DFT results

## mohite (dicopper tin trisulfide), (010) surface, 17.1-Å-thick slab
GGA-PBE results
electron affinity: 4.79 eV

## Ga$_{4}$AlPAs$_{4}$(100) surface (space group Imm2, #44), 6.0-Å-thick slab
r²SCAN results
electron affinity: 4.83 eV